Simulation summary

We ran ωB97M-V/SMD//B3LYP-D4 on the third transition state in the aqueous cleavage of the In-O bond of [In(OH)3-OSi(OH)3]⁻ (a cluster model of a silicate of In) by HF2⁻ (3 further explicit waters, etchant at 1 mol/L, a path on which the metal first binds the new group; at this point: In-O breaks and 2 H transfers) (remark: continuum solvation is poor at so high a charge) and found that its In-O Wiberg bond order (bond to the leaving group) is 0.20, its intrinsic atomic orbital charge on the central In is 1.55 e and its intrinsic atomic orbital charge on the leaving O is -0.95 e.
We ran ωB97M-V/SMD//B3LYP-D4 on the first transition state for In–O bond cleavage in In(OH)₂(H₂O)-OIn(OH)₂(H₂O) (In₂O₃ cluster model) by H₂SO₄ in water (3 further explicit waters, etchant at 1 mol/L, its parts already together, a path on which the metal first binds the new group; at this point: In-O forms) and found that its In-O Wiberg bond order (forming bond) is 0.13.